Calculated properties

Q: What does DFT-r2SCAN give for C_i near the nitrided SiO2/4H-SiC(11-20) interface (bonded to 1 C + 2 Si at q = +2 and to 4 Si at q = -2, 4H-SiC, 0.9 Å from interface 2) (remark: one site in one model; one charge is only metastable; the defect moves or rebonds away from this site; its depth differs with its charge; the same calculation in HSE06 missed its lab check)?
A: The E(+2/+1) − EV in terms of the 4H-SiC valence band edge is -0.54 eV.